First-principles data

According to DFT (r2SCAN), a neutral Zn-on-Rh antisite defect (6-fold site) in SrRh2Zn2 (I4/mmm, No. 139) (30-atom cell) has a mean outward shift of the defect site's first shell of neighbours of 0.048 Å and a largest shift of a host atom of 0.259 Å.

According to hybrid DFT (HSE06), the CrMoAs2(010) surface (Pmc2_1, No. 26) (18.7 Å film) (remark: doubtful: it includes the strain energy of another functional's geometry) has a surface energy of 2.4 J/m².

According to DFT-PBEsol, Cl replacing S in Sc4ZnS2 (P2_1/m, No. 11) (1 in 8) has a density of states within about 0.4 eV of the Fermi level of 0.677 states/eV per atom.

At the hybrid DFT (HSE06) level, Sb replacing Se in Ag2CdSiS3Se (Cm, No. 8) (1 in 4) (remark: doubtful: it includes the strain energy of another functional's geometry) shows a substitution energy of 2.0 eV.

At the DFT (LDA) level, MnPt4PdAs (P4/mmm, No. 123) shows a density of states within about 0.4 eV of the Fermi level of 0.451 states/eV per atom, a spin polarisation near the Fermi level of 39.59 % and a largest spin moment on one atom of 3.774 μB.

At the hybrid DFT (HSE06) level, neutral H in an interstitial position in Ca2RhN2 (I4/mmm, No. 139) (25-atom cell) shows a density of states within about 0.4 eV of the Fermi level of 0.444 states/eV per atom.

According to r2SCAN+rVV10, As replacing Ge (9-fold site) in Sc3Ni4Ge4 (Immm, No. 71) (1 in 12) has a density of states within about 0.4 eV of the Fermi level of 0.488 states/eV per atom.

According to DFT-PBEsol, LaTlSeTe (R3m, No. 160) has a volume of 33 Å³ per atom.

According to r2SCAN-L, S substituting for Se (site 1 of 2) in Sc3SbSe2 (C2/c) (1 in 12) has a density of states within about 0.4 eV of the Fermi level of 0.551 states/eV per atom.

According to DFT (LDA), the (001) surface of TaSn (P213) (13.5 Å film) (remark: doubtful: it includes the strain energy of another functional's geometry) has a surface energy of 1.6 J/m².

At the PBEsol+SOC level, Co replacing Ag in α-AgAlO2 (1 in 7) shows a net spin moment of the cell of 1.995 μB, a largest spin moment on one atom of 1.945 μB and a largest orbital moment on one atom, in size of 0.036 μB.

According to hybrid DFT (HSE06), Si replacing As in rock salt InAs (1 in 16) has a substitution energy of 1.3 eV.

At the DFT (r2SCAN) level, neutral H in an interstitial position in Sc8As3Te4S (R-3m, No. 166) (32-atom cell) shows a largest shift of a host atom of 0.426 Å.

According to DFT (LDA), IrAgAuZn6 (Cm, No. 8) has a theoretical band gap of 0.0 eV.

At the BEEF-vdW level, S replacing Br (next to 2 Ca) in Rb2CaBr4 (C2/m, No. 12) (1 in 20) (remark: doubtful: it includes the strain energy of another functional's geometry) shows a substitution energy of 2.5 eV.

According to MACE-MPA-0 (machine-learned potential), Hf2Rh2Au (P4/mbm, No. 127) has a volume of 18 Å³ per atom.